DFT results

Crystal, Symmetry, experiment, Theory, Formation energy per atom [eV atom⁻¹]
WSc6O12, "R-3, No. 148", formation enthalpy -6577.2 kJ/mol, DFT-r2SCAN, -3.6
SnIn5Cu2Ni, "P3m1, No. 156", -, DFT-r2SCAN, -0.1
Li3B13N13, "Pm, No. 6", -, r2SCAN+rVV10, -1.3
TiO2-II, -, "TiO2 (rutile, P42/mnm): formation enthalpy -945 kJ/mol, or -3.26 eV/atom (298.15 K)", r2SCAN+rVV10, -3.4
Rb2V40Sb11Se4Br2, Imm2, -, r2SCAN+rVV10, -0.4
In2Ni21P6, "Fm-3m, No. 225", -, DFT-r2SCAN, -0.4
Ni3Zn2B, P4132, -, DFT-r2SCAN, -0.3
GaY5Te4, "I4/m, No. 87", -, r2SCAN+rVV10, -1.5